Computed values

At the r2SCAN+SOC level, neutral Va_Cu (site 1 of 2) in Ti2IrPtCu2Al2 (P-4m2, No. 115) (32-atom cell) shows a density of states within about 0.4 eV of the Fermi level of 0.546 states/eV per atom.

At the GGA-PBEsol level, Hf3ZrCr2Mn6 (R3m, No. 160) shows a formation energy of -0.24 eV/atom.

At the HSE level, the (110) LaSc5Zn4 surface (P4/mmm, No. 123) (7.0 Å film) shows a calculated band gap of 0.00 eV.

According to GGA-PBEsol, Cd3Zn2Se2Te3 (Imm2, No. 44) has a transverse speed of sound in a polycrystal of 1.740 km/s and an elastic Debye temperature of 189.2 K.

According to HSE, neutral Li_Sc in LiScNiSi (F-43m, No. 216) (32-atom cell, from the pure elements) (remark: doubtful: it includes the strain energy of another functional's geometry) has a formation energy of 1.75 eV.

According to r²SCAN, the (001) BaRh4Sn6 surface (I-42m, No. 121) (4.8 Å film) has a work function of 4.59 eV.

At the r²SCAN level, Mo_Nb in NbMnPd2 (P4/mmm, No. 123) (1 in 8) (remark: doubtful) shows a density of states within about 0.4 eV of the Fermi level of 0.460 states/eV per atom, a spin polarisation near the Fermi level of -76.57 %, a net spin moment of the cell of 13.84 μB and a largest spin moment on one atom of 3.588 μB.

According to GGA-PBEsol, Hf6Si2P (P-62m) has an elastic constant C33 of 221.6 GPa, an elastic constant C44 of 107.7 GPa, a Poisson's ratio (Hill average) of 0.254, a longitudinal speed of sound in a polycrystal of 4.819 km/s, a transverse speed of sound in a polycrystal of 2.767 km/s and an elastic Debye temperature of 348.7 K.

According to LDA, Hf2VS4Te2 (C2/m, No. 12) (remark: doubtful) has a density of states within about 0.2 eV of the Fermi level of 0.565 states/eV per atom.

According to GGA-PBEsol, the (001) surface plane of barium indate (Ba2In2O5) (C2/m, No. 12) (5.9 Å film) has an ionization potential of 5.10 eV.

According to GGA-PBEsol, neutral Va_Ag in AuAg (P-3m1, No. 164) (36-atom cell, Au-rich) has a formation energy of 0.82 eV.

At the r²SCAN level, the (110) CaMg2Ir surface (Cmcm, No. 63) (11.7 Å film) shows a mean distance to the nearest neighbour of 2.708 Å, a distance between the film's outermost nuclei of 10.50 Å and a shortest distance between two atoms of 2.579 Å.

At the GGA-PBEsol level, Zn_Cu in Ba2Pd6CuP (R-3m, No. 166) (1 in 4) shows a density of states within about 0.4 eV of the Fermi level of 0.446 states/eV per atom.

According to GGA-PBEsol, the (010) Zr4Co surface (Ibam, No. 72) (6.3 Å film) has a work function of 3.61 eV.

At the r2SCAN+SOC level, the (001) Rh2AsSb surface (P2_1/c, No. 14) (14.4 Å film) (remark: doubtful: it includes the strain energy of another functional's geometry) shows a surface energy of 1.43 J/m2.

According to GGA-PBEsol, the (110) surface of RhCo (P4/mmm) (9.2 Å film) has a surface energy of 2.76 J/m2.

At the rev-vdW-DF2 level, W3MoSe2Te6 (P3m1, No. 156) shows a calculated widest gap near the Fermi level of 0.414 eV and a calculated gap between filled and empty levels of 0.414 eV.

At the MACE-MPA-0 (machine-learned potential) level, the (11-20) IrRhCoNi surface (R3m, No. 160) (7.9 Å film) shows a surface energy of 2.43 J/m2.

At the GGA-PBEsol level, Zr7SnNb2C4N6 (P1, No. 1) (close pair) shows a shortest distance between the two Sn atoms of 3.221 Å.

According to GGA-PBEsol, the (010) surface of DyMoB4 (Pbam) (5.8 Å film) has a surface energy of 2.87 J/m2.

At the HISS level, a 2D sheet of In2Ga2Se5Te (Cm, No. 8) (2 layers) shows a calculated smallest direct gap of 0.468 eV.

According to HISS, the (010) Ba4Sr2Ca3 surface (C2/m, No. 12) (7.0 Å film) (remark: doubtful: it includes the strain energy of another functional's geometry) has a surface energy of 0.34 J/m2.

According to r2SCAN+rVV10, neutral Sc_As in SrScAs (P4/nmm, No. 129) (48-atom cell) has a density of states within about 0.4 eV of the Fermi level of 0.871 states/eV per atom.

According to r2SCAN+SOC, neutral Ga_Si in BaGa3Si (I4mm, No. 107) (45-atom cell, from the pure elements) (remark: doubtful: it includes the strain energy of another functional's geometry) has a formation energy of -0.44 eV.

According to GGA-PBEsol, Sb substituting for Pb (site 7 of 7) in Pb7S4Se3 (Cm) (1 in 21) has a substitution energy of 1.15 eV.

At the MACE-MPA-0 (machine-learned potential) level, neutral Va_Mo in V2Mo2Al3 (R-3m, No. 166) (28-atom cell, from the pure elements) shows a formation energy of 1.76 eV.

According to MACE-MPA-0+D3(BJ) (machine-learned potential), BeCdZn2S4 (Cm, No. 8) has a formation energy of -0.82 eV/atom.

At the GGA-PBEsol level, Ga substituting for Ti in Ba3HfTi2O9 (P-3m1) (1 in 6) shows a substitution energy of 5.81 eV.

According to HSE, the (100) HgZn2S3 surface (Imm2, No. 44) (5.8 Å film) has a surface energy of 0.39 J/m2.

At the LDA level, CaAg2Ga (R-3m, No. 166) (remark: doubtful: it includes the strain energy of another functional's geometry) shows a formation energy of -0.27 eV/atom.

According to r²SCAN, Bi_Ge in Ge3Si3N8 (R3, No. 146) (1 in 6) has a substitution energy of 4.87 eV.

At the GGA-PBEsol level, neutral Sb_Fe in Ca3Fe3Si2SbO14 (P321, No. 150) (46-atom cell) (remark: not the ground state) shows a net spin moment of the cell of 23 μB and a largest spin moment on one atom of 3.646 μB.